PBEsol gives Pt2Si (I4/mmm) a B0 of 231 GPa.

PBEsol gives Zn2Cu2Co2ZrHf (P-4m2) an average DOS within approximately ±0.2 eV of the Fermi level of 0.793 states/eV per atom, a spin polarisation of the electronic states near the Fermi level of 0.07 % and a largest on-site spin moment of 0.279 Bohr magnetons.